Simulation summary

NbW4 (I4/m, #87) / HSE06 / average DOS within approximately ±0.2 eV of the Fermi level 0.310 states/eV per atom / VRH shear modulus G 139.3 GPa / polycrystalline Young's modulus (Hill) 361.6 GPa / C11 491.7 GPa / C12 213.1 GPa / C13 187.3 GPa
AgTeS2 (Pmn21, #31), biaxially strained by +1% in the (010) plane / SCAN+rVV10 (remark: doubtful: the average over energy may be far from the value at the Fermi level itself, and can even change the other way) / average DOS within approximately ±0.2 eV of the Fermi level 0.178 states/eV per atom
TiNiCo2 (P4/mmm, #123), P = 7.5 GPa / SCAN (remark: doubtful) / average DOS within approximately ±0.2 eV of the Fermi level 0.393 states/eV per atom / average band velocity magnitude at EF 3.772 10⁵ m/s / degree of spin polarisation around EF -85.37 % / largest on-site spin moment 1.323 μ_B
Ir3Sn4 (C2/m), -1.2% uniaxial strain along [100] / LDA / average DOS within approximately ±0.2 eV of the Fermi level 0.553 states/eV per atom